DD-RSH-CAM run on cubic Sc2O3 in Ia-3, Pt interstitial (Pt_i) (remark: a further charge may be stable; a lower state may be missing; the guest may have taken a host atom's site; this method missed its lab check) finished: lowest stable charge = -2 e
HSE06-D3(BJ)//r2SCAN+rVV10 run on fluorine-terminated bixbyite-type Y2O3(111) with a F surface density of 3.1 nm⁻², reaction Y(NMe2)* + F* + Ga(NMe2)3(g) → Y(NMe2)2* + GaF(NMe2)2(g) at a top Y atom (originally bonded to 3 O and 3 F), 1.94 nm² supercell (remark: not checked against measurements; a state may be metastable) finished: reaction energy of the ligand's uptake = 1.27 eV
HSE06 ΔSCF on r2SCAN+rVV10 geometries run on GaN(0001) surface with 3/4 of the topmost Ga atoms terminated by NH2 and the remaining 1/4 by NH3, F atom (in C5HF6O2, which has no bond to the surface; bonded to C; one of 6 alike) of reacted hexafluoroacetylacetone (enol) (split into C5HF6O2 (with no bond to the surface) and H (on N)), adsorbed at an areal density of 0.95/nm² (remark: not checked against measurements; the slab has an unscreened polarization field; other products may be lower) finished: core-level F 1s binding-energy shift (relative to F bonded to C in gaseous Hhfac, a mean over 6 such atoms) = -2.40 eV
HSE06 on r2SCAN geometries run on a-GaZnO (Ga:Zn = 2:1), Ga atom (bonded to 4 O; 3.93 Å from the defect) at an O vacancy holding two H (charge +2; as one H on metal and a hydroxyl; the missing O was bonded to 2 Ga and 2 Zn; nearest metals Ga at 1.9 Å, Zn at 1.9 Å, Ga at 2.4 Å, Zn at 2.5 Å and Zn at 3.3 Å) (remark: such values missed their lab check; a learned potential made the glass; the sign means little, as η is near 1) finished: quadrupole coupling C_Q of ⁷¹Ga = -14.6 MHz
B3LYP-D4/C-PCM run on intermediate in the aqueous oxidation of the Si-H bond of Si-H at a corner of a ten-atom cage cut from silicon and capped with H, as on a (111) face (a cluster model of silicon) by H2O2 with F⁻, 3 further explicit waters, etchant at 1 mol/L, its parts already together, multistep oxidation; at this point: adduct finished: Si-H distance (bond to the leaving group) = 1.497 Å, Si-O distance (new bond) = 1.869 Å, angle between the new bond and the bond to the leaving group = 91 degrees
HSE06 on r2SCAN geometries run on additional ruthenium atom in an amorphous SiBCN matrix containing 8% hydrogen, charge: +1, configurational average over supercells (remark: not checked against measurements; the glass is a bond-switching model; charge or spin leaves the guest in some cells; an electronic state is unsure; the guest binds to a flaw of the glass in some cells; a lower path may be missing) finished: barrier to migrate 10 Å from its lowest site = 2.36 eV
DD-PBE0 on HSE06 geometries run on w-AlN, substitutional Pd impurity at the Al site (Pd_Al), charge +1, spin 1, about C3v symmetry, nucleus: Al with 4 N at 1.87 to 1.89 Å, 3.18 Å from the atom with the most spin, mean of 6 alike finished: quadrupole coupling eQVzz/h of ²⁷Al = -2.61 MHz, net spin on the atom (in its Voronoi cell) = 0.009 electrons
GGA-PBEsol run on hydroxylated α-cristobalite SiO2(101) (single silanols, 4.9 OH/nm²), band of the symmetric Si-C stretch of CH3 bonded to Si (mixed with the symmetric Si-O stretch of O bonded to two Si; one mode per cell) at the reacting site before the step O-SiMe3* + BCl3 → O-BCl2* + SiMe3Cl (earlier: SiMe3(NMe2) binds at O-H and loses NMe2 as HNMe2), 1.6 nm² surface cell (remark: not checked against measurements; less sure, as it couples to atoms that were held; rough, from few k-points) finished: infrared intensity (per cell, summed over both in-plane directions) = 9.0 km/mol
r²SCAN run on rock-salt MgO, substitutional Os impurity at the Mg site (Os_Mg), total magnetization (μB): 0 for q = 0, 1 for q = -1 finished: mass-weighted displacement ΔQ between the charge states (0/-1) = 2.07 amu^½ Å, largest displacement of an atom between the charge states (0/-1) = 0.26 Å
TASK run on interstitial H near the interface of amorphous La2O3 on amorphous HfO2, 6.3 Å into the amorphous La2O3 from interface 2, bonded to 1 O at charge +1, bonded to 4 La at charge -1 (remark: one site in one model; the H stays a proton, with its electrons on the stack's own atoms; its depth differs with its charge; the same calculation in HSE06 missed its lab check) finished: effective correlation energy U (charge 0) = -2.96 eV
DD-PBE0 on HSE06 geometries run on monoclinic ZrO2 in P21/c, F on O's site next to interstitial F, charge +1, spin 1/2, on the O site with 3 Zr at a mean 2.09 Å, about C1 symmetry, nucleus: O with 1 F at 2.09 Å and 3 Zr at 2.16 to 2.29 Å, with the most spin finished: isotropic ¹⁷O hyperfine coupling a = -45.1 MHz, axial ¹⁷O hyperfine coupling b (A∥ = a + 2b) = -120 MHz, quadrupole coupling eQVzz/h of ¹⁷O = -12.3 MHz, net spin on the atom (in its Voronoi cell) = 0.766 electrons
PBE0-D3(BJ) on r2SCAN+rVV10 geometries run on a-GeSe2, one Kr atom, at one supercell's bottleneck, with a closest Kr–Se contact of 3.14 Å and its centre 2.23 Å from the nearest atom of the empty host (remark: not checked against measurements; a learned potential made the glass) finished: barrier to permeation (highest point of the easiest path through the glass, relative to the free gas) = 1.07 eV
rev-vdW-DF2 run on NiCl2 adsorbed on the mixed nickel/silicon-terminated (111) face of NiSi already carrying 7.8 nickel adatoms per square nanometer, supercell area of 1.16 nm² (remark: it may split as it lands) finished: shortest bond from adsorbate Ni to surface Si = 2.30 Å, shortest bond from adsorbate Ni to surface Ni = 2.55 Å, shortest bond from adsorbate Cl to surface Ni = 2.26 Å, longest Ni-Cl bond length within the adsorbate = 2.36 Å
PBE0-D3(BJ)/SMD//B3LYP-D4 with no outer waters and a literature proton hydration energy run on H⁺ release from aqueous [Sr(C2HO4)(H2O)6]⁺ to form dissolved [Sr(C2O4)(H2O)6], ligand, in any protonation state: oxalate (remark: the same calculation in ωB97M-V/SMD missed its lab check; the method's mean absolute error on like measurements is 4.1 log units) finished: pKa at 25 °C = 6.0
r²SCAN run on non-crystalline In–Ga–Zn oxide with [In]:[Ga]:[Zn] = 2:1:2, O atom (bonded to 2 In and 1 Zn; to 2 In and 2 Zn without the defect; 1.57 Å from the defect) at interstitial H (charge -1; as a hydroxyl; nearest metals Zn at 2.6 Å, In at 2.6 Å, In at 2.9 Å, In at 2.9 Å and In at 3.0 Å) (remark: not checked against measurements; a learned potential made the glass; it may ionize in a larger cell; metals trap two of the electrons, and in HSE06 such forms are almost never as stable as charge +1; without the cell's charged background, about 0.2 eV higher per unit of positive charge; with the core hole its sign may differ) finished: initial-state O 1s binding-energy shift (relative to its element's mean in the defect-free film) = -0.72 eV, initial-state O 1s binding-energy shift (relative to the same atom without the defect) = -0.52 eV
DD-PBE0 on HSE06 geometries run on rutile GeO2 in P42/mnm, vanadium (V, which isn't a vacancy) on Ge's site, charge -1, spin 1, about D2h symmetry finished: net spin on all the Ge atoms = 0.04 electrons, net spin on all the O atoms = 0.14 electrons, net spin on all the V atoms = 1.82 electrons
HSE run on ZrSiO4 in I41/amd, La–Y defect pair (La_Zr–Y_Zr), ground-state structure at each charge state q (remark: the supercell may bias an open shell's anisotropy; not checked against measurements) finished: change in formation energy at a hydrostatic volume change of -1.5% (charge -1, Fermi level at the valence band top) = 546 meV, change in formation energy at a hydrostatic volume change of +1.5% (charge -1, Fermi level at the valence band top) = -541 meV, change in formation energy at -2% biaxial strain in the (001) plane (charge -1, Fermi level at the valence band top) = 901 meV, change in formation energy at -1% strain under uniaxial stress along [100] in the most favourable orientation (charge -1, Fermi level at the valence band top) = 192 meV, change in formation energy at +1% strain under uniaxial stress along [100] in the most favourable orientation (charge -1, Fermi level at the valence band top) = -208 meV
r²SCAN run on interstitial O near the a-SiO2/a-InGaZnO4 interface (model 2), 1.9 Å inside a-SiO2 from interface 2, coordinated by 1 O (q = +1) or by 1 In and 1 Si (q = -2) (remark: one site in one model; includes a wider rearrangement of the stack; the defect moves or rebonds away from this site; not converged with the cell's size; the same calculation in HSE06 missed its lab check) finished: effective correlation energy U (charge 0) = 0.68 eV, effective correlation energy U (charge -1) = -0.74 eV
HSE06 ΔSCF run on GeO2 on Ge(001) (model 2), Ge atom (bonded to 3 Ge at 2.46 to 2.51 Å; 0.0 Å from the defect's centre; 2.0 Å into the Ge from the interface) at a Ge dangling bond (backed by three Ge) (charge -1; 2.0 Å into the Ge from the interface) in a stack (remark: atoms' shifts narrowly missed their lab check; one small model of the interface) finished: core-level Ge 2p binding-energy shift (relative to the same atom without the defect) = -1.03 eV
r2SCAN ΔSCF on r2SCAN+rVV10 geometries run on O(2×2)/Ru(0001) surface with hcp-site O at 1/4 ML coverage, surface Ru atom (bonded to 9 Ru, and to Zn of the adsorbate; 1.2 Å below the adsorbate-free surface's top heavy atom) beside reacted ZnEt2 (split into C2H5Zn (on Ru) and C2H5 (on Ru)), adsorbed at an areal density of 0.57/nm² (remark: its lab check passed, but had no case like this; other products may be lower) finished: core-level Ru 3d5/2 binding energy (from the Fermi level, calibrated to one measured line) = 279.45 eV, core-level Ru 3d5/2 binding-energy shift (relative to the substrate's own line) = -0.54 eV, initial-state part of the Ru 3d5/2 shift (relative to the substrate's own line) = -0.46 eV, final-state (screening) part of the Ru 3d5/2 shift (relative to the substrate's own line) = -0.08 eV
r²SCAN run on a-InGaO (In:Ga = 1:5), O atom (bonded to 2 Ga; 3.95 Å from the defect) at interstitial H (charge -1; as a hydroxyl; nearest metals Ga at 2.4 Å, Ga at 2.5 Å, Ga at 2.5 Å, Ga at 2.7 Å and Ga at 2.8 Å) (remark: not checked against measurements; a learned potential made the glass; metals trap two of the electrons, and in HSE06 such forms are almost never as stable as charge +1; without the cell's charged background, about 0.2 eV higher per unit of positive charge; with the core hole its sign may differ) finished: initial-state O 1s binding-energy shift (relative to its element's mean in the defect-free film) = -0.69 eV, initial-state O 1s binding-energy shift (relative to the same atom without the defect) = 0.11 eV
optB88-vdW//rev-vdW-DF2 run on the reaction Al(C2H5)2Cl* → Al(C2H5)Cl* + C2H5* on Al-terminated NiAl(100) (remark: this method puts whole depositions too far uphill) finished: reaction energy (each species adsorbed separately) = -0.55 eV
RPBE-D3(0) on r2SCAN+rVV10 geometries run on one Ne atom on free-standing graphene with a four-atom hole (one C and its three neighbours) (remark: r2SCAN+rVV10 missed its lab check on the few such cases measured; partly strain, at r2SCAN+rVV10's lattice constant) finished: energy relative to the free gas (at the transition state for passing through) = 1.97 eV, barrier to pass through the sheet from its physisorption well = 2.00 eV
r²SCAN run on 4H-SiC, P–Sc defect pair (P_Si–Sc_Si), ground-state structure at each charge state q (remark: not checked against measurements) finished: relaxation volume (charge 0) = 7.0 Å³, slope of the formation energy with tensile biaxial strain in the (001) plane (charge 0) = -240 meV/%, slope of the formation energy with tensile strain under uniaxial stress along [100] (charge 0, minimum over orientations) = -119 meV/%, slope of the formation energy with tensile strain under uniaxial stress along [100] (charge 0, maximum over orientations) = -83 meV/%
r2SCAN+rVV10 run on wurtzite GaN with 8.33% Ca and 4.17% Nb on the cation sublattice, zero stress, one Ga42Ca4Nb2N48 special quasirandom structure (SQS) finished: density = 5.753 g/cm³, effective polar phonon frequency (perpendicular to c) = 528 cm-1, effective polar phonon frequency (along c) = 500 cm-1
harmonic transition-state theory on RPBE//rev-vdW-DF2 run on reaction Rh(CH2CHCH2)2* + H* → Rh(CH2CHCH2)* + CH3CHCH2* on the Rh(100) surface (remark: the saddle is only one stage's, and another may be higher; DFT didn't follow the whole path) finished: log10 of the forward rate constant in s⁻¹ (200 °C, per site at unit coverages) = 3.8, log10 of the forward rate constant in s⁻¹ (300 °C, per site at unit coverages) = 5.4, log10 of the forward rate constant in s⁻¹ (400 °C, per site at unit coverages) = 6.5, log10 of the backward rate constant in s⁻¹ (300 °C, per site at unit coverages) = 6.5
r2SCAN+rVV10 run on Zn0.67Mg0.33O:S (wurtzite, 8.33% of anion sites substituted), fully relaxed, one Zn32Mg16O44S4 SQS, lowest unconstrained polarization switching pathway found for 48 f.u. (remark: not checked against measurements) finished: switching barrier = 58.7 meV per formula unit
rev-vdW-DF2 run on solid Ag4(C6H14PSSe)4 (C6H14PSSe has SMILES CC(C)P(=S)([Se-])C(C)C), disordered molecular crystal modeled as ordered, space group P21/c, 4 formula units in the primitive cell finished: density = 2.175 g/cm³, lattice constant along the unique axis = 16.434 Å
r²SCAN run on Zn atom inserted into amorphous TiSi, optimized from starting points in the largest free-volume pockets, avg. over sites (remark: this method missed its lab check; a learned potential made the glass; single hops understate the barrier to diffusion) finished: barrier of the easiest single hop = 0.96 eV, solution energy at the easiest hop's saddle (against bulk Zn) = 1.51 eV
HSE06 on r2SCAN geometries run on amorphous In-Ga-Zn oxide (In:Ga:Zn = 3:2:1), O atom (bonded to 2 In, 1 Ga and 1 Zn; 3.57 Å from the defect) at an O vacancy holding one H (charge +1; as H on metal; the missing O was bonded to 2 In, 1 Ga and 1 Zn; nearest metals Ga at 1.8 Å, Zn at 2.1 Å, In at 2.2 Å, In at 2.5 Å and In at 3.4 Å) (remark: such values missed their lab check; a learned potential made the glass) finished: quadrupole coupling C_Q of ¹⁷O = 2.70 MHz
r2SCAN ΔSCF run on non-crystalline In–Ga–Zn oxide with [In]:[Ga]:[Zn] = 3:1:1, O atom (neighbours Ga at 2.09 Å (which has 5 O), In at 2.18 Å (5 O), In at 2.18 Å (6 O), Zn at 2.29 Å (4 O), In at 2.29 Å (6 O)), undefected host, quenched structure no. 7 (remark: not checked against measurements; a learned potential made the glass) finished: core-level O 1s binding-energy shift (relative to its element's mean in the defect-free film) = -0.06 eV
HSE06 + one-dimensional multiphonon theory run on monoclinic HfO2 in P21/c, Ti on Hf's site next to interstitial N, net spin 0 μB at charge +3 and 1 μB at charge +2, in a metastable form at charge +2 (remark: it has rearranged away from the named sites; from an extrapolated curve; other routes probably dominate; depends on where the coupling is taken; such values missed their lab check badly, and real capture can be far faster) finished: direct multiphonon capture cross-section at 300 K (electron capture at charge +3) = 6.9e-20 cm², direct multiphonon capture cross-section at 150 K (electron capture at charge +3) = 3.2e-20 cm², direct multiphonon capture cross-section at 450 K (electron capture at charge +3) = 2.4e-19 cm², direct multiphonon capture coefficient at 300 K (electron capture at charge +3) = 6.5e-13 cm³/s, activation energy of the capture cross-section near 300 K (electron capture at charge +3) = 0.06 eV